Calculated properties

With HSE, we obtain for Sr<sub>2</sub>(CN<sub>2</sub>)Cl<sub>2</sub> (space group C2/m, monoclinic) a calculated VBM–CBM gap of 5.46 eV.
Calculations on spinel Y2CdTe4 (space group Fd-3m) with HSE yield a calculated VBM–CBM gap of 0.70 eV.
With r²SCAN, we obtain for Ag<sub>3</sub>PTe<sub>2</sub>S<sub>2</sub> (space group Pmn2<sub>1</sub>, orthorhombic) a calculated VBM–CBM gap of 0.21 eV.
With r²SCAN, we obtain for W3Fe3C (space group Fd-3m) a calculated VBM–CBM gap of 0.00 eV.
Calculations on corundum-type Tl<sub>2</sub>O<sub>3</sub> with PBE0 yield a calculated VBM–CBM gap of 0.62 eV. As measured, Tl2O3 (avicennite, Ia-3) has a band gap of 1.6 eV.
Calculations on ZnGaSnSb<sub>3</sub> (space group I-42d, tetragonal) with HSE06 with spin-orbit coupling yield a calculated VBM–CBM gap of 0.36 eV.
Calculations on TlCuThSe<sub>3</sub> (space group Cmcm, orthorhombic) with HSE yield a calculated VBM–CBM gap of 2.53 eV.
With HSE, we obtain for BaU<sub>2</sub>O<sub>7</sub> (space group I4<sub>1</sub>/amd, tetragonal) a calculated VBM–CBM gap of 4.02 eV.